Calculated properties

- InPtY4 (F-43m): r2SCAN elastic stiffness C11 104 GPa, elastic stiffness C12 47.5 GPa, elastic stiffness C44 29.2 GPa
- AlGeS (R-3m): r²SCAN+rVV10 shifted to the HSE06 gap refractive index n (λ → ∞) 2.75, high-frequency dielectric constant 7.55, index of refraction n for 589 nm light 3.05, birefringence Δn at long wavelengths 0.076, Δn(589 nm) 0.025, direct absorption onset at α = 1 μm⁻¹ 2.19 eV
- RuTi3Te6 (R-3): r2SCAN Ru-projected spin moment magnitude from a calculation with spin-orbit coupling 0.19 μ_B, total spin magnetization with SOC 1.95 μB per formula unit
- Ga3InCa3 (C2/m): r2SCAN resistivity × MFP, worst axis 38.8 ×10⁻¹⁶ Ω m²
- GaIrNb14 (Cmmm): r2SCAN resistivity × MFP, worst axis 14.9 ×10⁻¹⁶ Ω m²
- Pt6HfMg (P4/mmm): r2SCAN mean imaginary dielectric constant ε₂ due to interband transitions at wavelengths of 800 to 2500 nm 29
- ZnNaPSe4 (I-4): r²SCAN+rVV10 shifted to the HSE06 gap real part of the refractive index at 589 nm with the electric field perpendicular to c 2.50, n (E ∥ c, λ = 589 nm) 2.33
- La2Ir3PtSi4 (P-4m2): r2SCAN Ir–Si nearest-neighbor distance 2.43 Å, Pt–Si nearest-neighbor distance 2.50 Å, La–Ir nearest-neighbor distance 3.19 Å
- SrBr2·2H2O (C2/m): HSE06 calculated lowest direct bandgap 5.75 eV, calculated E_gap with SO coupling 5.67 eV
- Ca2MgAg5 (I4/mmm): r2SCAN unscreened free-carrier plasma energy ħω_p 5.84 eV, lowest principal unscreened plasma frequency 5.75 eV, energy of the lowest plasmon mode 7.91 eV, plasmonic figure of merit −ε′/ε″ at 633 nm 0.97, fraction of incident sunlight absorbed by an opaque specimen 26 %, luminous transmittance T_lum for a 10 nm thin film 36 %
- GaPt4Mg5 (P4/mmm): r2SCAN resistivity × MFP, worst axis 13.6 ×10⁻¹⁶ Ω m²
- CaInPuBr6 (P-31c): r²SCAN+U formation energy relative to the convex hull 9 meV/atom, mass per unit volume 4.28 g/cc
- Rh2Ti (Cmmm): r2SCAN lightness in the CIE L*a*b* color space 83, a* 0.00, b* value 0.00, CIE 1976 a,b chroma 1
- InAuS (P2_1/c): r2SCAN elastic stiffness C11 189 GPa, elastic stiffness C12 83.9 GPa, elastic stiffness C13 30.3 GPa, elastic stiffness C22 157 GPa, elastic stiffness C23 39.8 GPa, elastic stiffness C33 38.2 GPa
- Ti2RhSr3O9 (P-3m1): r2SCAN ε″ (interband, 0.5 eV) 0.27, ε″ (interband, 0.75 eV) 0.07, ε″ (interband, 1 eV) 0.02, ε″ (interband, 1.25 eV) 0.12, ε″ (interband, 1.5 eV) 0.56, ε″ (interband, 2 eV) 1.8
- CoFe3 (Pmma): r2SCAN logarithmic derivative of the magnetic moment with respect to volume 0.47, bulk modulus B 192 GPa
- ZnCu2Ni4 (C2/m): r2SCAN mean atoms-in-molecules (AIM) basin volume for Ni 11.2 Å³, mean atoms-in-molecules (AIM) basin volume for Cu 10.9 Å³, mean atoms-in-molecules (AIM) basin volume for Zn 10.6 Å³
- Au4Ag3Mn (I4/mmm): r2SCAN mean imaginary dielectric constant ε₂ due to interband transitions at wavelengths of 800 to 2500 nm 22
- Péligot's salt (potassium chlorochromate): r2SCAN electric field gradient V_zz at K 1.54 ×10²¹ V/m², (V_xx − V_yy)/V_zz at the K site 0.98, unsigned quadrupole coupling constant (QCC) of K 2.24 MHz, highest nuclear quadrupole resonance frequency of potassium 1.29 MHz, electric field gradient V_zz at Cr 5.66 ×10²¹ V/m², (V_xx − V_yy)/V_zz at the Cr site 0.11
- AgPd2Y4 (R-3m): r2SCAN Y–Pd nearest-neighbor distance 2.95 Å, Y–Ag nearest-neighbor distance 3.07 Å
- Mg3Ga11 (Immm): r2SCAN 450 nm reflectance 82 %, 550 nm reflectance 82 %, 633 nm reflectance 81 %, 650 nm reflectance 81 %
- BaEu (P4/nmm): r2SCAN unsigned quadrupole coupling constant (QCC) of Eu 98.3 MHz, highest nuclear quadrupole resonance frequency of europium 29.5 MHz
- CsTlHg2Se4 (I222): r²SCAN+rVV10 V/N 33.4 Å³/atom
- TiBr2Cl (Amm2): r²SCAN+U+rVV10 unsigned quadrupole coupling constant (QCC) of Cl 13.9 MHz, highest nuclear quadrupole resonance frequency of chlorine 6.99 MHz